Computed values

Q: What does PET-OMat-S (machine-learned potential) give for tetragonal Al$_4$NPAs$_2$ [P$\bar{4}$2m]?
A: The bulk modulus is 88 GPa.

Task: estimate the PET-OMat-S (machine-learned potential) result for cubic Co$_3$NiTi$_4$ [Im$\bar{3}$m].
Answer: bulk modulus 151 GPa